At the r2SCAN level, LaIrCoP$_2$ (I$\bar{4}$m2, No. 119) shows a lattice constant a of 3.798 Å and a lattice constant c of 11.82 Å.